Calculated properties

With rVV10, we obtain for trigonal TaWSe2Te2 [P3m1] (-0.5% isotropic strain within the (0001) plane) a lowest optical phonon at the zone centre (negative if imaginary) of 18.28 cm⁻¹.